DFT results

Calculations on Na₃H₂I(100) surface (space group Immm, no. 71) (8.6 Å film) with r2SCAN yield a conduction band minimum below the vacuum level of 0.83 eV. Calculations on a (100)-oriented film of Pb₂SnS₃ (about 8 Å thick ({110} on the underlying cubic axes)) with HISS+SOC yield a conduction band minimum below the vacuum level of 3.66 eV. With rVV10, we obtain for a sheet of PbZnSeTe (space group P3m1) (1 layer) (remark: doubtful) a conduction band minimum below the vacuum level of 4.53 eV. Calculations on a (101) slab of MgIn₂Se₄ (magnesium indium selenide) (space group I4̄2m, no. 121) (10.3 Å film) with PBEsol yield a conduction band minimum below the vacuum level of 4.67 eV. Calculations on InAsF₆(112̄0) surface (space group R3̄, no. 148) (7.6 Å film) with r2SCAN+SOC yield a conduction band minimum below the vacuum level of 3.60 eV. Calculations on K₄NaAt₅(112̄0) surface (space group R3̄m, no. 166) (10.0 Å film) with mBEEF yield a conduction band minimum below the vacuum level of 2.26 eV. Calculations on a nanosheet of PbGe₂Br₆ (space group C2/m, no. 12) (2 layers) with r2SCAN+rVV10 yield a conduction band minimum below the vacuum level of 4.16 eV. Calculations on LiCaBi(100) surface (space group Pnma, no. 62) (7.7 Å film) with HSE06 yield a conduction band minimum below the vacuum level of 2.90 eV. Calculations on YInGaN₃(001) surface (space group P2₁, no. 4) (10.6 Å film) with SCAN+rVV10 yield a conduction band minimum below the vacuum level of 2.33 eV. With LDA+U, we obtain for the (010) surface of BaMnF4 (space group Cmc21) (22.6 Å film) (remark: not the ground state) a conduction band minimum below the vacuum level of 2.03 eV. Calculations on the (010) surface of KZrSe2F (space group P21/m) (3.8 Å film) with r2SCAN+SOC yield a conduction band minimum below the vacuum level of 3.80 eV. Calculations on the (010) surface of SrAgBiSe3 (space group P21/m) (4.2 Å film) with LDA yield a conduction band minimum below the vacuum level of 3.75 eV. With HSE06, we obtain for VAlO₃(010) surface (space group P2₁/m, no. 11) (12.2 Å film) (remark: not the ground state) a conduction band minimum below the vacuum level of 2.71 eV. Calculations on a sheet of InGa5Te4S2 (space group Cm) (2 layers) with LDA (remark: doubtful) yield a conduction band minimum below the vacuum level of 4.35 eV. With r2SCAN+D3(BJ)-ATM, we obtain for a sheet of InGaSeTe (space group P3m1) (1 layer) (remark: doubtful) a conduction band minimum below the vacuum level of 4.64 eV. With MVS, we obtain for a nanosheet of CdBr₂ (cadmium bromide) (space group R3̄m, no. 166) (1 layer) a conduction band minimum below the vacuum level of 3.27 eV. Calculations on CsBr₂(110) surface (space group I4/mmm, no. 139) (10.3 Å film) with WC yield a conduction band minimum below the vacuum level of 3.54 eV. With HSE06+D3(BJ), we obtain for a sheet of Hf5SSe9 (space group Cm) (2 layers) a conduction band minimum below the vacuum level of 4.87 eV. Calculations on a (101) slab of PdSe (palladium(II) selenide) (space group P4₂/mmc, no. 131) (6.3 Å film) with v2-sregTM yield a conduction band minimum below the vacuum level of 4.88 eV. With rMS-RPBEl, we obtain for a nanosheet of HfTiS₂Se₂ (space group Pm, no. 6) (2 layers) a conduction band minimum below the vacuum level of 5.35 eV. Calculations on the (11-20) surface of CsLiZrF6 (space group P312) (8.2 Å film) with PBEsol yield a conduction band minimum below the vacuum level of 2.46 eV. Calculations on AuCoO₂(112̄0) surface (space group R3̄m, no. 166) (12.9 Å film) with HISS yield a conduction band minimum below the vacuum level of 3.88 eV. Calculations on a (001) slab of ThCl₄ (thorium tetrachloride) (space group I4₁/a, no. 88) (12.8 Å film) with HSE06 yield a conduction band minimum below the vacuum level of 3.80 eV. With r2SCAN+D3(BJ), we obtain for a (101̄0) slab of BaZrO₃ (barium zirconate) (space group R3̄c, no. 167) (6.8 Å film) a conduction band minimum below the vacuum level of 1.24 eV. Calculations on a neutral zinc antisite on the cadmium site in a sheet of CdZn₂Se₃ (36-atom cell) with HSE06 yield a conduction band minimum below the vacuum level of 3.47 eV. Calculations on the (010) surface of Sc2S3 (space group Fddd) (10.3 Å film) with LDA yield a conduction band minimum below the vacuum level of 4.76 eV. Calculations on MgSnPAs(010) surface (space group Cc, no. 9) (8.5 Å film) with HSE06 yield a conduction band minimum below the vacuum level of 4.09 eV. Calculations on Ba₄SnF₁₀(100) surface (space group I4/m, no. 87) (9.6 Å film) with PBEsol yield a conduction band minimum below the vacuum level of 1.13 eV. Calculations on Rb₂SrSnTe₄(100) surface (space group I4̄2m, no. 121) (13.0 Å film) with rev-vdW-DF2 yield a conduction band minimum below the vacuum level of 3.95 eV. With r2SCAN, we obtain for the (001) surface of Ca3Ag2F8 (space group P2/m) (9.6 Å film) a conduction band minimum below the vacuum level of 3.38 eV. Calculations on a (110) film of CaCuBi (about 9 Å thick, with Mg for the outermost Ca) with LDA yield a conduction band minimum below the vacuum level of 3.96 eV. Calculations on a nanosheet of ScBiSb₂Se₆ with r2SCAN (remark: doubtful) yield a conduction band minimum below the vacuum level of 4.40 eV.